Crystal  Symmetry  Case  Functional  Remark  Result  observed
orthorhombic Pt5AgZn6  Cmmm  -  BEEF-vdW  -  electronic density of states near the Fermi level (within about 0.4 eV) 0.227 states/eV per atom  -
InGaAl8As8Sb2  C2  -  PBEsol  -  E_form -0.3 eV atom⁻¹  -
Pt4CuAl3  Fmmm  (100) surface, 5.9 Å film  PBEsol  -  calculated E_gap 0.0 eV  -
SrIr2Ge2  I4/mmm  Ru substituting for Ir, 1 in 10  HSE06  -  substitutional energy 0.2 eV  -
trigonal La3Cu8Zn  P3m1  neutral La_Cu defect (next to 6 Cu and 6 La), supercell of 36 atoms  r2SCAN  -  mean outward displacement of first-shell atoms from the defect site 0.162 Å; largest displacement magnitude among host-lattice atoms 0.639 Å  -
Fe4Co6NiPd5  P-1  -  EAM (force field)  -  cell volume per atom 12 A^3/atom  -
cubic Mn3FeIr12  Im-3m  -  PBEsol+DMFT  -  calculated E_gap 0.0 eV  -
In3Se4  -  Pb_In defect (6-fold site) in a sheet, substitution level 1/12  SCAN+rVV10  doubtful  E_vac − EF 5.2 eV  -
orthorhombic URuB4  Cmmm  neutral V_B defect (site 3 of 3), supercell of 24 atoms  PBEsol  -  mean outward displacement of first-shell atoms from the defect site -0.034 Å; largest displacement magnitude among host-lattice atoms 0.149 Å  -
orthorhombic CoPt5  Amm2  neutral O_i defect, supercell of 36 atoms  r2SCAN  -  electronic density of states near the Fermi level (within about 0.4 eV) 0.984 states/eV per atom; spin polarization near EF -17.70 %; largest atomic spin magnetic moment 2.330 μB  -
In3BAs2Sb2  Cm  (010) surface, 8.4 Å film  PBEsol  -  surface energy per unit area 0.4 J/m^2  -
orthorhombic AgPS  Pnma  -  PBEsol  -  bulk modulus 67 GPa  -
triclinic NbSe2ICl  P-1  Br_Cl defect, substitution level 1/6  r2SCAN+rVV10  -  calculated maximum gap around the Fermi energy 1.161 eV; calculated ε(lowest unoccupied) − ε(highest occupied) 1.161 eV  -
rhombohedral B2PSb  R3m  (11-20)-oriented surface, 5.2 Å thin film  PBEsol  -  surface energy per unit area 1.3 J/m^2  -
monoclinic SrGeV2O8  C2/m  (100)-oriented surface, 4.2 Å thin film  MGGAC  -  E_vac − E_CBM 5.6 eV  -
monoclinic Ga4Al3N5P2  Cm  Ge_Ga defect (site 3 of 4), substitution level 1/8  r2SCAN  -  a-axis length 24.65 Å; unit cell dimension b 3.352 Å; c lattice constant 4.580 Å; average distance from the dopant site to its 4 nearest neighbors 1.924 Å; volume change per atom 0.154 %  -
Ba2In7Al  P-4m2  neutral In vacancy (site 3 of 5), 30-atom cell, from the pure elements  r2SCAN  -  formation enthalpy 0.7 eV  -
trirutile-type nickel tantalate  -  Cr_Ni defect, substitution level 1/4  PBEsol  -  cell spin magnetic moment 8.094 μB  -
NbW2S3Te3  Cm  -  BEEF-vdW  -  electronic density of states near the Fermi level (within about 0.4 eV) 0.357 states/eV per atom  -
triclinic Ca5Au2  P-1  -  rMS-RPBEl  -  electronic density of states near the Fermi level (within about 0.4 eV) 0.781 states/eV per atom  -
triclinic Mg5Zn4Al4  P-1  -  SOGGA  -  electronic density of states near the Fermi level (within about 0.4 eV) 0.397 states/eV per atom  -
YbHgSn  P63mc  (11-20) surface, 9.6 Å film  TM  doubtful: the cells may differ in a second way, such as a distortion that only some of them made, so their differences needn't come from the stated change  electronic density of states near the Fermi level (within about 0.2 eV) 0.539 states/eV per atom  -
wurtzite-stannite copper zinc silicon selenide  -  -  GW (G0W0@HSE06)  -  calculated maximum gap around the Fermi energy 1.651 eV; calculated ε(lowest unoccupied) − ε(highest occupied) 1.651 eV  band gap = 2.2 eV (wurtz-stannite, 300 K, indirect)
cubic K2NaZnF6  Fm-3m  (110)-oriented surface, 5.9 Å thin film  PBEsol  -  electronic density of states near the Fermi level (within about 0.2 eV) 0.729 states/eV per atom  -
orthorhombic InAlBP3  Pmn21  (100)-oriented surface, 11.1 Å thin film  vdW-DF3-opt2  -  ionization energy 5.5 eV  -
theta-Al2Cu  I4/mcm  Ir_Cu defect, dopant: Ir, 25%  r2SCAN  -  a-axis length 6.014 Å; c lattice constant 4.895 Å; average distance from the dopant site to its 10 nearest neighbors 2.544 Å; volume change per atom 2.461 %  -
tetragonal SrZn4Si3  P4/mmm  neutral Zn_i defect, 32 atoms per supercell, pure elements as reference  MACE-MPA-0 (machine-learned potential)  -  formation enthalpy 1.6 eV  -
monoclinic Na3AgAu2C6  C2/m  -  HSEsol  -  cell volume per atom 18 A^3/atom  -
Ti2NbPd  P4/mmm  -  r2SCAN  -  cell volume per atom 16 A^3/atom  -
Rb2PdI6  I4/m  (101) surface, 19.0 Å film  mTASK  -  calculated E_gap 1.0 eV  -
PtSe4  -  Sb_Pt defect in a sheet, substitution level 1/4  PBEsol  -  calculated ε(lowest unoccupied) − ε(highest occupied) 0.000 eV  -
rhombohedral InAlSb2  R3m  Ge_Al defect (site 2 of 2), substitution level 1/8  r2SCAN+rVV10  doubtful  cell spin magnetic moment 0.333 μB; largest atomic spin magnetic moment 0.051 μB  -